## a-InGaZnO4 with interstitial H, charge -1, as a hydroxyl whose O is bonded to Ga at 1.90 Å, In at 2.32 Å, with the next O 1.9 Å from H
DFT-r2SCAN results
remark: a learned potential made the glass; this method's wavenumbers just missed their lab check
calculated harmonic O-H stretch frequency: 3390 cm^-1
O-H bond length: 0.982 angstrom
H Bader charge: 0.60 e